Relaxed structures from a DFT study of these cases:
- an O vacancy with added NH near the interface of amorphous HfO2 on amorphous SiO2
- an O vacancy near the interface of amorphous HfO2 on amorphous SiO2

They can include metastable forms and reference structures, such as a clean host or a free molecule. Learned potentials proposed many of the starting structures, and made any amorphous part.

A periodic cell (HHf40NO149Si35, charge +1, net moment 1 μB), relaxed in r2SCAN:
226
Lattice="11 0 0 0 11 0 0 0 24.3671" pbc="T T T"
O 7.038 3.649 0.099
Hf 8.012 7.358 0.124
Si 8.025 2.342 0.167
Hf 3.247 10.71 0.267
O 0.788 8.596 0.504
O 1.154 3.276 0.579
O 7.069 1.199 0.893
Hf 4.319 7.564 0.937
O 9.337 2.791 1.054
Hf 10.582 4.662 1.135
O 1.519 0.222 1.346
O 8.702 5.742 1.313
O 6.234 8.037 1.256
Hf 10.778 10.198 1.257
O 9.037 8.658 1.446
Hf 7.325 10.083 1.518
O 3.935 0.835 1.875
O 3.412 9.249 1.89
O 9.128 0.157 1.996
Hf 2.222 2.123 2.068
O 0.552 5.953 2.347
O 4.18 3.291 2.387
O 3.377 6.689 2.495
Hf 5.67 1.9 2.593
O 7.401 2.923 2.9
O 5.845 10.785 2.883
O 0.283 1.733 3.045
Hf 7.793 4.908 2.98
O 0.205 9.082 3.009
Hf 9.303 1.919 3.102
O 9.783 4.171 3.208
Hf 1.641 7.622 3.29
O 1.813 3.713 3.373
O 5.848 5.422 3.418
O 7.645 9.252 3.376
Hf 9.365 8.267 3.536
Hf 3.685 10.467 3.514
Hf 3.807 4.926 3.555
O 2.595 1.087 3.964
O 8.207 6.632 4.023
O 8.263 0.628 4.392
Hf 0.323 5.042 4.368
O 2.742 8.809 4.503
O 5.454 1.696 4.566
O 2.164 6.031 4.646
O 10.882 7.099 4.591
Hf 6.678 10.224 4.846
Hf 1.139 2.064 5.007
O 9.98 2.427 5.212
O 7.506 4.421 5.237
O 4.685 10.264 5.206
O 3.92 3.931 5.318
Hf 6.528 6.32 5.335
O 6.149 8.285 5.346
O 9.291 8.964 5.481
O 0.312 0.243 5.65
O 4.518 6.353 5.61
O 1.275 3.932 5.819
Hf 9.252 0.409 6.128
O 10.091 5.28 6.093
Hf 4.165 8.433 6.144
Hf 4.511 2.205 6.234
Hf 8.855 3.688 6.448
Hf 9.861 7.289 6.512
O 2.491 1.697 6.615
Hf 2.8 5.242 6.588
O 7.365 10.663 6.714
O 7.849 6.642 6.946
Hf 0.963 10.133 7.148
O 8.414 1.866 7.195
O 0.568 8.124 7.218
O 2.905 9.85 7.189
O 4.949 0.63 7.489
O 5.999 2.901 7.497
O 3.196 7.088 7.528
O 9.946 10.391 7.784
O 5.116 8.806 7.906
O 3.446 3.772 7.957
O 1.244 5.564 7.968
O 0.091 2.966 8.098
Hf 6.822 0.973 8.233
O 8.775 4.277 8.419
O 5.591 5.762 8.409
Hf 1.917 2.279 8.496
O 1.146 0.377 8.721
Hf 7.649 6.046 8.911
O 9.679 6.673 8.909
Hf 1.706 7.411 8.929
Hf 4.013 10.47 8.895
Hf 10.761 4.65 9.081
Hf 5.197 3.871 9.158
Hf 4.792 7.471 9.343
O 3.492 1.453 9.539
O 3.118 8.775 9.575
O 6.068 10.494 9.585
O 8.5 1.055 9.656
O 0.402 8.899 9.736
Hf 10.218 10.75 9.75
O 6.874 7.651 9.78
O 6.072 2.173 10.036
O 3.228 6.341 10.126
O 6.932 4.556 10.185
O 1.473 3.611 10.322
O 0.705 6.134 10.397
Hf 8.075 2.869 10.544
O 9.024 9.306 10.659
O 9.904 3.74 10.824
Hf 10.242 7.607 10.805
N 3.973 3.86 10.992
Hf 7.015 9.397 10.958
O 10.928 0.965 11.101
O 5.056 8.41 11.29
Hf 2.31 5.174 11.417
O 3.898 10.705 11.364
Hf 4.227 1.754 11.464
O 8.752 6.556 11.712
Hf 0.296 2.659 11.898
Si 4.141 9.373 12.237
O 7.255 10.863 12.238
O 2.392 1.973 12.372
O 8.013 2.38 12.417
O 0.326 7.588 12.462
H 4.341 5.069 12.795
O 5.526 1.737 12.928
O 7.15 8.147 12.934
O 1.024 4.444 13.037
O 2.856 8.694 12.969
Si 7.062 1.227 13.07
O 3.759 5.796 13.104
Si 8.256 6.94 13.183
O 5.138 9.728 13.507
O 0.349 1.996 13.8
Si 1.871 1.488 13.864
O 7.622 5.724 14.038
Si 10.979 7.541 14.027
O 1.992 10.911 13.96
O 9.366 7.659 14.121
Si 6.196 8.717 14.173
Si 2.182 9.374 14.306
O 9.671 4.2 14.366
Si 0.26 4.608 14.52
O 7.477 0.984 14.614
Si 4.46 6.077 14.626
O 5.428 7.362 14.623
O 0.76 8.758 14.726
O 5.149 4.623 14.771
O 0.447 6.194 14.772
O 2.856 2.174 14.928
Si 8.375 4.8 15.158
O 7.177 9.429 15.234
O 3.192 9.213 15.542
Si 7.797 10.879 15.73
O 7.283 3.798 15.852
O 0.763 3.92 15.889
O 3.514 6.262 15.918
Si 5.675 3.851 16.116
O 9.37 10.935 16.141
O 5.019 2.384 16.328
Si 3.453 1.961 16.418
O 8.984 5.696 16.352
O 3.133 0.471 16.917
O 0.424 1.439 16.851
Si 3.422 9.894 16.982
O 7.081 0.227 17.126
Si 0.984 2.95 17.167
O 4.965 9.807 17.336
Si 10.108 0.651 17.408
O 2.59 2.918 17.402
O 5.091 4.733 17.367
Si 4.23 6.122 17.397
O 5.353 7.255 17.629
Si 8.976 5.77 17.962
O 2.56 9.073 18.061
Si 6.226 10.333 18.141
O 9.24 1.795 18.188
O 0.259 3.433 18.535
O 3.103 6.428 18.509
O 10.293 6.549 18.457
O 7.707 6.556 18.471
O 8.806 4.311 18.609
O 10.425 10.544 18.551
O 6.981 9.007 18.676
Si 6.475 7.48 18.775
Si 9.744 3.088 19.033
Si 2.649 7.877 19.149
O 5.908 0.245 19.424
O 1.21 7.691 19.779
Si 10.679 7.246 19.861
Si 9.882 10.197 20.047
O 5.921 7.058 20.233
O 9.82 8.587 20.179
O 3.682 8.359 20.311
O 8.412 10.806 20.316
Si 6.976 0.486 20.611
O 9.623 2.88 20.645
O 7.15 2.074 20.78
O 10.448 6.167 21.057
O 10.899 10.864 21.128
Si 4.725 7.509 21.222
Si 8.31 2.837 21.603
O 3.9 6.242 21.789
O 7.759 4.3 22.008
O 6.336 10.882 21.951
O 5.411 8.432 22.376
O 1.019 7.489 22.541
Si 0.398 0.279 22.6
O 0.94 1.826 22.613
Si 10.644 6.568 22.621
O 5.17 4.17 22.727
O 2.561 4.065 22.802
Si 3.844 5.086 22.94
O 8.538 2.031 23.013
Si 6.112 9.74 23.036
O 1.712 10.242 22.953
O 9.399 7.436 23.125
Si 6.661 4.596 23.176
Si 1.904 2.772 23.534
Si 1.602 8.617 23.498
O 6.731 6.131 23.595
O 10.804 5.339 23.668
O 7.486 9.375 23.832
O 10.389 10.923 23.781
O 3.18 8.559 23.859
O 3.006 1.764 24.175
O 5.19 10.33 24.238
O 3.901 5.855 24.356

A periodic cell (HHf40NO149Si35, charge +1, net moment 1 μB), relaxed in r2SCAN:
226
Lattice="11 0 0 0 11 0 0 0 24.3671" pbc="T T T"
O 7.063 3.641 0.128
Hf 8.034 7.33 0.141
Si 8.051 2.334 0.19
Hf 3.269 10.697 0.253
O 0.813 8.593 0.477
O 1.206 3.268 0.575
O 7.088 1.184 0.895
Hf 4.347 7.56 0.919
O 9.365 2.777 1.077
Hf 10.62 4.636 1.136
Hf 10.804 10.199 1.238
O 1.547 0.222 1.315
O 6.262 8.012 1.271
O 8.735 5.731 1.352
O 9.063 8.656 1.424
Hf 7.332 10.06 1.501
O 3.966 0.818 1.866
O 3.403 9.225 1.882
O 9.146 0.136 1.987
Hf 2.253 2.106 2.07
O 0.604 5.928 2.326
O 4.211 3.285 2.401
O 3.43 6.665 2.478
Hf 5.697 1.889 2.606
O 7.432 2.913 2.921
O 5.867 10.764 2.881
O 0.307 1.694 3.034
Hf 7.853 4.893 3.033
O 0.24 9.073 2.975
Hf 9.329 1.889 3.108
O 9.831 4.146 3.22
Hf 1.683 7.615 3.251
O 7.655 9.214 3.349
O 1.826 3.674 3.383
O 5.907 5.398 3.47
Hf 9.393 8.259 3.49
Hf 3.718 10.445 3.505
Hf 3.866 4.927 3.576
O 2.616 1.052 3.958
O 8.269 6.621 4.087
O 8.272 0.599 4.381
Hf 0.374 5.032 4.351
O 10.924 7.101 4.542
O 2.772 8.779 4.485
O 5.45 1.674 4.566
O 2.206 6.017 4.628
Hf 6.707 10.176 4.841
Hf 1.165 2.038 5.003
O 10.014 2.376 5.214
O 4.716 10.212 5.195
O 3.926 3.906 5.322
O 7.588 4.403 5.297
Hf 6.575 6.279 5.395
O 6.187 8.237 5.354
O 9.328 8.993 5.42
O 0.33 0.208 5.636
O 4.556 6.304 5.612
O 1.292 3.918 5.821
Hf 9.263 0.385 6.115
O 10.145 5.288 6.065
Hf 4.183 8.374 6.119
Hf 4.511 2.188 6.239
Hf 9.883 7.291 6.416
Hf 8.963 3.661 6.491
O 2.497 1.681 6.615
Hf 2.803 5.207 6.598
O 7.379 10.635 6.71
O 7.93 6.676 6.985
Hf 0.946 10.086 7.13
O 8.419 1.845 7.191
O 0.544 8.073 7.222
O 2.899 9.8 7.163
O 4.967 0.588 7.456
O 5.998 2.874 7.494
O 3.148 7.08 7.456
O 9.942 10.349 7.765
O 5.125 8.743 7.893
O 3.465 3.733 7.96
O 1.265 5.526 8.022
O 0.077 2.984 8.073
Hf 6.825 0.959 8.226
O 8.805 4.269 8.437
O 5.647 5.782 8.38
Hf 1.892 2.267 8.507
O 1.126 0.361 8.672
Hf 3.998 10.42 8.812
Hf 7.71 6.045 8.936
Hf 1.736 7.375 8.933
Hf 5.232 3.89 9.141
O 9.709 6.599 9.091
Hf 10.802 4.646 9.166
Hf 4.838 7.46 9.392
O 3.459 1.339 9.536
O 3.166 8.73 9.595
O 6.014 10.464 9.608
O 8.499 1.017 9.651
O 0.438 8.891 9.719
Hf 10.238 10.737 9.73
O 6.884 7.618 9.877
O 6.088 2.158 9.999
O 3.305 6.247 10.012
O 6.961 4.553 10.185
O 1.468 3.551 10.294
Hf 8.082 2.852 10.529
O 0.802 6.173 10.508
O 9.052 9.303 10.658
O 9.903 3.715 10.848
N 3.994 3.773 10.926
Hf 10.33 7.635 10.893
Hf 7.059 9.414 10.959
O 10.969 0.954 11.058
Hf 4.195 1.706 11.425
O 5.06 8.436 11.424
Hf 2.465 5.155 11.457
O 3.714 10.674 11.541
Hf 0.321 2.65 11.887
O 8.882 6.625 11.897
O 7.229 10.922 12.198
O 8 2.41 12.414
Si 4.216 9.434 12.374
O 2.443 2.003 12.455
O 0.356 7.923 12.576
O 5.511 1.81 12.904
O 3.454 6.068 12.931
O 0.969 4.417 12.969
O 7.25 8.302 12.976
Si 7.041 1.269 13.056
Si 8.314 7.073 13.314
O 3.125 8.536 13.457
O 5.215 9.925 13.575
H 5.059 3.474 13.725
O 1.844 10.771 13.686
O 0.333 1.925 13.777
Si 1.837 1.384 13.86
Si 3.859 7.015 14.124
Si 10.99 7.649 14.115
O 9.564 4.237 14.201
O 7.598 5.917 14.179
Si 6.253 8.847 14.182
O 9.391 7.813 14.281
O 4.821 4.131 14.398
Si 0.158 4.63 14.398
O 5.361 7.517 14.437
Si 2.15 9.478 14.538
O 7.423 1.005 14.605
O 0.39 6.203 14.665
O 0.848 8.697 15.008
O 2.774 1.782 15.093
Si 8.311 4.783 15.112
O 7.172 9.473 15.331
O 3.29 6.699 15.593
O 7.109 3.83 15.671
O 3.141 9.751 15.739
Si 5.478 3.837 15.849
O 0.63 3.915 15.757
Si 7.731 10.961 15.781
O 9.291 0.03 16.211
O 9.083 5.393 16.39
O 4.909 2.436 16.47
Si 3.348 2.023 16.594
O 4.88 4.977 16.835
O 0.35 1.52 16.902
Si 4.097 6.375 16.999
O 6.935 0.327 17.126
Si 0.85 3.073 17.107
O 2.453 3.148 17.329
Si 3.291 10.143 17.299
O 5.236 7.449 17.375
O 3.051 0.712 17.484
Si 10.05 0.725 17.473
O 4.811 9.913 17.647
Si 8.836 5.714 17.947
O 7.483 6.518 18.058
O 2.346 9.172 18.149
O 3.022 6.541 18.198
Si 6.204 10.402 18.211
O 9.171 1.85 18.265
O 0.096 3.613 18.44
O 10.065 6.588 18.492
Si 6.373 7.533 18.528
O 7.001 9.028 18.541
O 10.388 10.588 18.573
O 8.622 4.362 18.797
Si 9.66 3.17 19.078
Si 2.556 7.848 19.068
O 5.979 0.257 19.54
O 1.168 7.483 19.721
Si 10.608 7.205 19.873
O 5.865 7.087 20.001
Si 9.914 10.21 20.083
O 3.6 8.284 20.236
O 9.875 8.606 20.228
O 8.448 10.791 20.416
Si 7.041 0.519 20.711
O 9.687 2.925 20.69
O 7.225 2.108 20.823
O 10.391 6.138 21.079
Si 4.736 7.498 21.091
O 10.966 10.889 21.115
Si 8.378 2.874 21.652
O 3.996 6.209 21.726
O 7.815 4.329 22.063
O 6.382 10.963 22.062
O 5.449 8.467 22.202
O 1.03 7.474 22.517
Si 0.445 0.286 22.596
O 0.985 1.83 22.614
Si 10.655 6.55 22.629
O 5.209 4.146 22.737
O 2.605 4.063 22.781
Si 3.891 5.084 22.904
O 1.748 10.235 22.941
O 8.595 2.046 23.046
Si 6.13 9.706 23.011
Si 6.687 4.59 23.208
O 9.422 7.421 23.152
Si 1.96 2.771 23.527
Si 1.627 8.601 23.473
O 6.725 6.128 23.621
O 10.828 5.32 23.674
O 3.207 8.539 23.828
O 7.494 9.315 23.81
O 10.42 10.923 23.761
O 3.06 1.753 24.154
O 3.921 5.871 24.31
O 5.208 10.225 24.253

A periodic cell (HHf40NO149Si35, charge +2), relaxed in r2SCAN:
226
Lattice="11 0 0 0 11 0 0 0 24.3671" pbc="T T T"
O 7.039 3.607 0.131
Hf 8.049 7.327 0.101
Si 8.047 2.308 0.169
Hf 3.241 10.678 0.243
O 0.796 8.571 0.486
O 1.186 3.25 0.557
O 7.088 1.153 0.881
Hf 4.36 7.551 0.879
O 9.368 2.765 1.041
Hf 10.62 4.644 1.126
Hf 10.788 10.171 1.238
O 8.747 5.692 1.255
O 6.277 8.013 1.27
O 1.541 0.195 1.368
O 9.062 8.623 1.454
Hf 7.34 10.026 1.511
O 3.942 0.799 1.855
O 3.381 9.188 1.894
O 9.154 0.142 1.997
Hf 2.246 2.109 2.033
O 4.205 3.253 2.338
O 0.54 5.977 2.364
O 3.409 6.637 2.427
Hf 5.709 1.853 2.481
O 5.857 10.73 2.844
O 7.434 2.887 2.854
Hf 7.788 4.878 2.888
O 0.244 9.059 3.001
O 0.321 1.726 3.051
Hf 9.33 1.898 3.087
O 9.79 4.158 3.208
Hf 1.727 7.63 3.216
O 1.829 3.721 3.326
O 5.846 5.424 3.336
O 7.711 9.281 3.401
Hf 3.816 4.878 3.498
Hf 3.715 10.439 3.489
Hf 9.411 8.268 3.551
O 8.235 6.621 3.913
O 2.717 1.141 4.019
Hf 0.307 5.072 4.349
O 8.333 0.634 4.42
O 5.608 1.643 4.468
O 2.814 8.773 4.481
O 2.194 6.031 4.592
O 10.906 7.104 4.66
Hf 6.726 10.276 4.835
Hf 1.154 2.095 4.97
O 7.452 4.434 5.126
O 9.97 2.451 5.247
Hf 6.552 6.358 5.213
O 4.718 10.308 5.191
O 3.889 3.883 5.29
O 6.177 8.323 5.311
O 9.306 8.944 5.539
O 0.321 0.272 5.599
O 4.571 6.328 5.632
O 1.245 3.953 5.788
Hf 4.46 2.044 6.003
O 10.056 5.266 6.133
Hf 9.282 0.49 6.186
Hf 4.236 8.432 6.156
Hf 8.762 3.732 6.355
Hf 2.791 5.286 6.513
Hf 9.932 7.326 6.533
O 2.452 1.688 6.605
O 7.431 10.686 6.731
O 7.809 6.61 6.891
O 2.99 9.804 7.06
Hf 1.102 10.248 7.109
O 8.355 1.95 7.219
O 5.745 2.927 7.345
O 0.568 8.292 7.275
O 4.922 0.614 7.432
O 3.251 7.053 7.576
O 1.133 5.726 7.8
O 5.131 8.806 7.942
O 10.196 10.661 7.883
O 3.249 3.89 7.981
Hf 6.763 1.012 8.22
O 0.237 2.97 8.282
O 8.711 4.29 8.378
Hf 2.033 2.269 8.523
O 5.56 5.617 8.701
O 1.77 0.266 8.769
Hf 10.695 4.769 8.897
Hf 7.607 6.11 8.855
O 9.606 6.755 8.922
Hf 1.696 7.432 8.94
Hf 3.925 10.534 8.859
Hf 4.953 3.721 9.053
Hf 4.732 7.485 9.386
O 3.087 8.818 9.52
O 8.505 0.922 9.646
O 3.83 1.773 9.555
O 6.017 10.618 9.593
O 6.401 2.499 9.771
O 6.84 7.681 9.774
O 0.392 8.867 9.892
Hf 10.158 10.666 9.864
O 3.128 6.455 10.239
O 0.634 6.07 10.294
Hf 8.314 2.841 10.419
O 1.981 3.52 10.584
O 7.411 4.789 10.555
O 10.153 3.763 10.676
O 8.988 9.22 10.723
O 0.009 1.021 10.943
Hf 10.263 7.524 10.887
Hf 6.97 9.465 10.94
N 3.422 3.846 11.123
O 3.795 10.814 11.246
H 7.743 5.314 11.313
O 4.998 8.524 11.257
Hf 4.005 1.829 11.637
Hf 2.221 5.531 11.764
O 8.752 6.569 11.843
Hf 0.407 2.672 11.898
Si 4.08 9.519 12.177
O 7.289 10.941 12.173
O 8.149 2.397 12.29
O 0.529 7.211 12.498
O 2.251 1.739 12.597
O 5.595 1.895 12.738
O 7.141 8.272 12.918
O 2.78 8.97 12.946
Si 7.114 1.326 12.966
O 0.846 4.391 13.092
O 3.262 6.191 13.288
Si 8.269 7.123 13.272
O 5.122 9.904 13.391
O 0.11 2.041 13.789
Si 1.523 1.31 14.034
O 9.513 7.883 13.98
Si 0.06 7.359 14.06
Si 6.099 8.828 14.107
O 1.267 10.746 14.076
O 7.617 5.967 14.169
Si 2.095 9.408 14.364
O 7.444 1.084 14.53
O 9.43 4.119 14.47
O 5.277 7.509 14.48
Si 0.035 4.436 14.565
Si 4.23 6.258 14.57
O 4.93 4.792 14.688
O 0.145 6.01 14.891
O 1.003 8.364 14.856
O 2.595 1.784 15.103
Si 8.22 4.887 15.238
O 7.075 9.525 15.176
O 3.176 9.614 15.529
Si 7.675 10.978 15.676
O 7.066 3.891 15.774
O 0.605 3.749 15.899
Si 5.458 3.952 15.986
O 3.521 6.515 16.012
O 4.854 2.458 16.113
O 9.224 10.954 16.165
Si 3.383 1.933 16.509
O 8.782 5.749 16.476
O 0.371 1.321 16.92
O 6.838 0.323 17.009
Si 3.428 9.957 17.089
Si 0.898 2.857 17.209
O 3.347 0.543 17.301
O 4.903 4.697 17.322
Si 10.016 0.574 17.446
O 2.499 2.933 17.416
Si 4.326 6.214 17.4
O 4.935 9.579 17.443
O 5.68 7.085 17.526
Si 8.959 5.723 18.073
O 2.488 9.111 18.078
Si 6.225 10.286 18.073
O 9.159 1.706 18.246
O 7.177 9.026 18.447
O 10.368 6.402 18.463
O 0.189 3.342 18.576
O 8.742 4.226 18.609
O 3.339 6.597 18.61
O 10.324 10.435 18.553
Si 6.626 7.529 18.755
O 7.874 6.57 18.864
Si 9.674 3.012 19.062
Si 2.664 7.956 19.207
O 5.932 0.105 19.423
O 1.23 7.613 19.767
Si 10.711 7.15 19.853
Si 9.856 10.093 20.072
O 5.884 7.361 20.174
O 9.846 8.485 20.199
O 8.391 10.679 20.425
O 3.573 8.481 20.46
Si 6.957 0.386 20.632
O 9.586 2.819 20.673
O 7.125 1.979 20.79
O 10.493 6.079 21.063
O 10.895 10.803 21.115
Si 4.692 7.58 21.225
Si 8.268 2.767 21.611
O 3.966 6.212 21.706
O 7.729 4.233 22.023
O 6.255 10.825 21.968
O 1.045 7.462 22.523
O 5.393 8.36 22.486
Si 0.398 0.258 22.573
O 0.947 1.804 22.584
Si 10.683 6.525 22.608
O 2.571 4.047 22.763
O 5.165 4.135 22.752
Si 3.851 5.081 22.879
O 1.713 10.228 22.945
O 8.521 1.973 23.021
O 9.431 7.388 23.11
Si 6.107 9.694 23.072
Si 6.655 4.553 23.199
Si 1.92 2.751 23.494
Si 1.605 8.6 23.475
O 6.744 6.085 23.632
O 10.864 5.316 23.677
O 3.18 8.566 23.849
O 7.512 9.348 23.824
O 10.406 10.917 23.778
O 3.011 1.731 24.15
O 3.887 5.877 24.283
O 5.21 10.265 24.309

A periodic cell (HHf40NO149Si35, charge +2), relaxed in r2SCAN:
226
Lattice="11 0 0 0 11 0 0 0 24.3671" pbc="T T T"
O 7.016 3.703 0.046
Hf 7.999 7.396 0.044
Si 7.972 2.383 0.136
Hf 3.243 10.758 0.246
O 1.135 3.299 0.549
O 0.755 8.65 0.468
O 7.026 1.265 0.919
Hf 4.301 7.597 0.899
O 9.291 2.831 1.023
Hf 10.575 4.684 1.096
O 6.216 8.047 1.199
Hf 10.758 10.27 1.209
O 1.518 0.266 1.3
O 8.681 5.827 1.329
O 9.01 8.717 1.374
Hf 7.263 10.121 1.465
O 3.928 0.882 1.865
O 3.361 9.271 1.893
O 9.079 0.177 1.957
Hf 2.204 2.148 2.032
O 0.582 5.953 2.293
O 4.174 3.348 2.431
O 3.381 6.715 2.474
Hf 5.647 1.951 2.659
O 7.364 3.018 2.916
O 0.182 9.134 2.949
O 5.795 10.821 2.905
O 0.229 1.728 2.989
Hf 9.254 1.95 3.041
Hf 7.81 4.994 2.987
O 9.763 4.21 3.179
Hf 1.627 7.678 3.225
O 7.561 9.235 3.301
O 1.746 3.683 3.383
Hf 9.323 8.315 3.406
O 5.871 5.492 3.477
Hf 3.66 10.487 3.5
Hf 3.855 5.008 3.576
O 2.543 1.082 3.914
O 8.233 6.671 4.125
O 8.188 0.662 4.332
Hf 0.335 5.059 4.307
O 10.864 7.146 4.457
O 2.703 8.819 4.51
O 5.42 1.737 4.641
O 2.144 6.053 4.624
Hf 6.64 10.211 4.809
Hf 1.119 2.089 4.94
O 9.955 2.441 5.169
O 4.643 10.255 5.217
O 3.906 3.947 5.327
O 7.466 4.445 5.344
O 9.257 9.089 5.335
Hf 6.51 6.318 5.425
O 6.13 8.286 5.383
O 4.467 6.379 5.547
O 0.271 0.283 5.625
O 1.247 3.929 5.819
Hf 9.202 0.454 6.043
O 10.1 5.328 5.997
Hf 4.136 8.432 6.132
Hf 4.511 2.269 6.331
Hf 9.818 7.359 6.275
Hf 8.899 3.726 6.435
Hf 2.771 5.24 6.545
O 2.483 1.672 6.573
O 7.304 10.726 6.674
O 7.952 6.766 6.944
O 8.386 1.913 7.15
O 0.459 8.174 7.119
Hf 0.845 10.202 7.155
O 2.76 9.709 7.372
O 4.878 0.616 7.535
O 3.244 7.034 7.547
O 5.927 2.905 7.735
O 9.828 10.428 7.746
O 3.43 3.774 7.95
O 1.211 5.651 7.907
O 5.093 8.821 7.897
Hf 6.801 0.98 8.184
O 0.168 3.08 8.24
O 5.74 5.801 8.222
Hf 1.933 2.252 8.431
O 8.863 4.363 8.396
O 0.952 0.478 8.692
Hf 1.659 7.546 8.719
Hf 7.733 6.106 8.88
Hf 4.049 10.357 8.942
Hf 10.792 4.796 9.111
O 9.765 6.686 9.101
Hf 5.038 4.094 9.323
Hf 4.892 7.412 9.348
O 3.35 1.27 9.553
O 6.115 10.534 9.581
O 8.368 1.228 9.655
O 3.167 8.54 9.695
O 0.408 9.022 9.656
Hf 10.143 10.834 9.726
O 6.938 7.705 9.752
O 6.96 4.657 10.155
O 3.94 5.853 10.216
O 5.787 2.447 10.415
O 1.828 3.462 10.439
O 1.021 6.283 10.351
Hf 8.082 3.014 10.582
O 9.076 9.349 10.715
O 10.014 3.777 10.824
N 3.271 3.584 10.927
Hf 10.392 7.692 10.87
Hf 7.055 9.408 10.977
O 10.754 0.999 11.153
O 5.137 8.401 11.308
O 3.982 10.652 11.316
Hf 4.119 1.692 11.387
Hf 2.492 5.412 11.643
O 8.881 6.636 11.713
Hf 0.399 2.646 11.911
O 7.209 10.993 12.154
Si 4.211 9.359 12.255
O 2.309 1.69 12.45
O 7.903 2.516 12.455
O 0.487 7.472 12.529
O 7.258 8.214 12.925
O 1.042 4.402 13.017
O 2.872 8.841 12.977
Si 7.118 1.266 13.1
O 5.462 1.712 13.161
O 3.478 6.099 13.186
Si 8.359 7 13.181
O 5.228 9.753 13.489
O 0.291 2.091 13.841
Si 1.697 1.302 13.93
O 7.692 5.775 13.982
O 1.41 10.746 14.004
H 5.114 1.81 14.067
Si 0.083 7.394 14.096
O 9.485 7.699 14.114
Si 6.249 8.701 14.166
Si 2.141 9.367 14.346
O 9.628 4.118 14.41
Si 0.24 4.437 14.514
Si 4.372 6.144 14.527
O 5.462 7.36 14.544
O 7.55 0.96 14.61
O 5.047 4.664 14.652
O 0.378 6.01 14.825
O 0.974 8.441 14.911
O 2.821 1.762 14.974
Si 8.355 4.826 15.135
O 7.232 9.405 15.229
O 3.258 9.555 15.476
O 7.217 3.819 15.727
Si 7.849 10.842 15.737
O 0.76 3.777 15.891
O 3.585 6.374 15.932
Si 5.614 3.889 15.971
O 5.011 2.373 16.063
O 9.415 10.892 16.143
Si 3.5 1.881 16.445
O 8.856 5.753 16.36
O 0.522 1.318 16.89
Si 3.513 9.908 17.024
O 7.071 0.195 17.096
O 3.389 0.497 17.232
Si 1.036 2.857 17.185
O 2.651 2.913 17.341
O 5.033 4.643 17.286
O 5.042 9.603 17.337
Si 10.175 0.56 17.424
Si 4.322 6.115 17.366
O 5.581 7.09 17.602
Si 9.016 5.72 17.966
O 2.577 9.021 17.973
Si 6.296 10.216 18.108
O 9.312 1.696 18.209
O 10.366 6.481 18.412
O 8.906 4.205 18.472
O 3.247 6.446 18.522
O 10.442 10.428 18.546
O 0.344 3.316 18.574
O 7.145 8.924 18.583
O 7.838 6.44 18.744
Si 6.602 7.415 18.807
Si 9.805 3.012 19.025
Si 2.693 7.871 19.112
O 5.942 0.095 19.405
O 1.257 7.643 19.73
Si 10.73 7.19 19.819
Si 9.898 10.126 20.05
O 9.869 8.519 20.188
O 5.938 7.147 20.252
O 3.68 8.426 20.284
O 8.422 10.716 20.351
Si 6.99 0.427 20.587
O 9.626 2.864 20.637
O 7.172 2.02 20.691
O 10.505 6.125 21.032
O 10.912 10.856 21.097
Si 4.709 7.569 21.202
Si 8.284 2.812 21.553
O 3.877 6.298 21.755
O 7.718 4.278 21.925
O 6.3 10.925 21.951
O 5.363 8.476 22.392
O 1.024 7.523 22.519
Si 0.402 0.318 22.556
O 0.947 1.863 22.566
Si 10.656 6.589 22.58
O 5.145 4.212 22.669
O 2.542 4.115 22.779
Si 3.829 5.133 22.895
O 1.713 10.289 22.932
O 8.473 2.032 22.988
Si 6.088 9.776 23.026
Si 6.646 4.62 23.1
O 9.402 7.457 23.066
Si 1.898 2.811 23.497
O 6.753 6.158 23.502
Si 1.585 8.665 23.472
O 10.791 5.375 23.653
O 10.384 10.989 23.739
O 7.479 9.411 23.791
O 3.162 8.617 23.853
O 3.003 1.81 24.152
O 3.904 5.897 24.317
O 5.213 10.351 24.281
